Task: estimate the r2SCAN+rVV10 shifted to the HSE06 gap result for AgOF₂ (C2).
Answer: principal refractive index at 589 nm (14° from a) 1.61, refractive index along the b axis at 589 nm 1.81 and RI at 589 nm (10° from the c axis) 2.24

Task: estimate the r2SCAN shifted to the HSE06 gap result for Si₂CN₄ (Aea2).
Answer: a-axis refractive index at 589 nm 1.68, refractive index along the b axis at 589 nm 2.17 and refractive index along the c axis at 589 nm 1.69

Q: What does r2SCAN shifted to the HSE06 gap give for RbPN₂ (C2/c)?
A: The refractive index along the b axis at 589 nm is 1.72, the n(589 nm) for E ⊥ bc is 1.74 and the refractive index along the c axis at 589 nm is 1.86.

Task: estimate the r2SCAN+rVV10 shifted to the HSE06 gap result for GaKRb₂Br₄ (P2/m).
Answer: RI at 589 nm (35° from the c axis) 1.81, principal refractive index at 589 nm (15° from a) 1.82 and refractive index along the b axis at 589 nm 1.82

In the lab, SrTe (Fm-3m) shows a refractive index of 2.408 (at 589 nm) and a refractive index of 2.367 (at 656 nm).
Q: What does r2SCAN shifted to the HSE06 gap + SOC give for SrTe (P6₃/mmc)?
A: The ordinary refractive index at 589 nm is 2.47 and the refractive index along the c axis at 589 nm is 2.50.

Q: What does r2SCAN+rVV10 shifted to the HSE06 gap give for Li(H2SO4)3(HSO4) (P1)?
A: The RI at 589 nm (46° from the c axis) is 1.54, the refractive index at 589 nm in a direction 55° from the b axis is 1.56 and the refractive index at 589 nm in a direction 36° from the b axis is 1.61.

Task: estimate the r2SCAN+U+rVV10 shifted to the HSE06 gap result for TiMgI₄ (P2/m).
Answer: refractive index at 589 nm normal to the ab plane 2.12, a-axis refractive index at 589 nm 2.19 and refractive index along the b axis at 589 nm 2.20

Q: What does r2SCAN+U shifted to the HSE06 gap give for CrCoCuF₆ (P-31c)?
A: The ordinary refractive index at 589 nm is 2.15 and the refractive index along the c axis at 589 nm is 2.19.

Q: What does r2SCAN shifted to the HSE06 gap give for CuBaTeO₆ (P312)?
A: The ordinary refractive index at 589 nm is 3.15 and the refractive index along the c axis at 589 nm is 2.44.

Task: estimate the r2SCAN+rVV10 shifted to the HSE06 gap result for KC₂O₄N₅·2H₂O (P1).
Answer: principal refractive index at 589 nm (51° from a) 1.43, RI at 589 nm (29° from the c axis) 1.90 and refractive index at 589 nm in a direction 29° from the b axis 1.99

Task: estimate the r2SCAN+rVV10 shifted to the HSE06 gap result for C10H10N12O2Zn (P21/c).
Answer: RI at 589 nm (49° from the c axis) 1.53, refractive index along the b axis at 589 nm 1.89 and principal refractive index at 589 nm (31° from a) 2.08

Q: What does r2SCAN+rVV10 shifted to the HSE06 gap give for Ca₃NaSb₂H (Immm)?
A: The a-axis refractive index at 589 nm is 3.44, the refractive index along the b axis at 589 nm is 3.24 and the refractive index along the c axis at 589 nm is 3.16.

Task: estimate the r2SCAN shifted to the HSE06 gap result for MoUO₆ (P2₁/c).
Answer: refractive index along the b axis at 589 nm 2.03, RI at 589 nm (42° from the c axis) 2.04 and principal refractive index at 589 nm (27° from a) 2.06

Q: What does r2SCAN+rVV10 shifted to the HSE06 gap give for C8H4F3NO3 (Pnma)?
A: The a-axis refractive index at 589 nm is 1.94, the refractive index along the b axis at 589 nm is 1.49 and the refractive index along the c axis at 589 nm is 2.01.

Q: What does r2SCAN+rVV10 shifted to the HSE06 gap give for ScI2Br (Immm)?
A: The a-axis refractive index at 589 nm is 2.50, the refractive index along the b axis at 589 nm is 2.31 and the refractive index along the c axis at 589 nm is 2.32.

Task: estimate the r2SCAN+U shifted to the HSE06 gap result for Fe₇Si₂O₁₂ (C2/c).
Answer: refractive index along the b axis at 589 nm 1.44, principal refractive index at 589 nm (39° from a) 1.82 and RI at 589 nm (20° from the c axis) 1.94

Q: What does r2SCAN+rVV10 shifted to the HSE06 gap give for In₂ScTlCl₆ (R-3)?
A: The ordinary refractive index at 589 nm is 2.12 and the refractive index along the c axis at 589 nm is 2.20.

Task: estimate the r2SCAN+rVV10 shifted to the HSE06 gap result for YAt2Br (C2/m).
Answer: RI at 589 nm (46° from the c axis) 2.16, refractive index along the b axis at 589 nm 2.19 and principal refractive index at 589 nm (27° from a) 2.28

Task: estimate the r2SCAN+rVV10 shifted to the HSE06 gap result for YNH₃Br₃ (P-1).
Answer: principal refractive index at 589 nm (13° from a) 1.80, RI at 589 nm (38° from the c axis) 1.82 and refractive index at 589 nm in a direction 49° from the b axis 1.86

Task: estimate the r2SCAN shifted to the HSE06 gap result for TlScSe₂O₈ (C2/m).
Answer: refractive index along the b axis at 589 nm 1.77, RI at 589 nm (almost normal to the bc plane) 1.78 and RI at 589 nm (4° from the c axis) 1.81

Task: estimate the r2SCAN shifted to the HSE06 gap result for Hg₂CsF₅ (Immm).
Answer: a-axis refractive index at 589 nm 1.72, refractive index along the b axis at 589 nm 1.73 and refractive index along the c axis at 589 nm 1.77

Q: What does r2SCAN shifted to the HSE06 gap give for sabinaite (Na₄Zr₂TiO₁₆C₄)?
A: The refractive index along the b axis at 589 nm is 1.78, the RI at 589 nm (24° from the c axis) is 1.78 and the principal refractive index at 589 nm (19° from a) is 1.88.

Q: What does r2SCAN shifted to the HSE06 gap give for CaCuAsO4 (Imma)?
A: The a-axis refractive index at 589 nm is 2.05, the refractive index along the b axis at 589 nm is 1.99 and the refractive index along the c axis at 589 nm is 1.90.

Task: estimate the r2SCAN+U shifted to the HSE06 gap result for FeNiMg₁₄O₁₆ (Pmmm).
Answer: a-axis refractive index at 589 nm 1.79, refractive index along the b axis at 589 nm 1.79 and refractive index along the c axis at 589 nm 1.76

Q: What does r2SCAN+rVV10 shifted to the HSE06 gap give for C₄H₁₆Cl₄CuN₆ (C2/c)?
A: The refractive index along the b axis at 589 nm is 1.64, the principal refractive index at 589 nm (5° from a) is 1.70 and the refractive index (589 nm, nearly ⊥ ab plane) is 1.82.

Task: estimate the r2SCAN+rVV10 shifted to the HSE06 gap result for RbFeTe2 (C2/c).
Answer: RI at 589 nm (almost normal to the bc plane) 3.07, RI at 589 nm (3° from the c axis) 3.74 and refractive index along the b axis at 589 nm 3.56

Q: What does r2SCAN shifted to the HSE06 gap give for Pa₂Pb₂S₇ (Imm2)?
A: The a-axis refractive index at 589 nm is 4.26, the refractive index along the b axis at 589 nm is 4.29 and the refractive index along the c axis at 589 nm is 3.93.

Q: What does r2SCAN shifted to the HSE06 gap give for YAuOS (P2221)?
A: The a-axis refractive index at 589 nm is 2.44, the refractive index along the b axis at 589 nm is 2.46 and the refractive index along the c axis at 589 nm is 2.43.

Q: What does r2SCAN shifted to the HSE06 gap give for ordered In₀.₅Ga₀.₅N (I-42d)?
A: The ordinary refractive index at 589 nm is 2.62 and the refractive index along the c axis at 589 nm is 2.58.

Q: What does r2SCAN+U+rVV10 shifted to the HSE06 gap give for Fe₂LaBr₈ (Cm)?
A: The refractive index along the b axis at 589 nm is 2.15, the principal refractive index at 589 nm (18° from a) is 2.14 and the RI at 589 nm (12° from the c axis) is 2.32.

Task: estimate the r2SCAN+U shifted to the HSE06 gap result for Mn₂V₃WP₆O₂₄ (P1).
Answer: RI at 589 nm (43° from the c axis) 1.89, RI at 589 nm (49° from the c axis) 1.91 and refractive index at 589 nm in a direction 27° from the b axis 1.92

Q: What does r2SCAN shifted to the HSE06 gap give for HgLi₂K₃F₉ (P-3m1)?
A: The ordinary refractive index at 589 nm is 1.82 and the refractive index along the c axis at 589 nm is 1.26.